First-principles data

Crystal & Symmetry & Case & Method & Mean density of states in a window of roughly ±0.4 eV centred on EF [states/eV per atom] \\
\hline
ordered In₀.₅Ga₀.₅Te & #10 & neutral interstitial oxygen atom, supercell size: 24 atoms & DFT (PBE) & 0.407 \\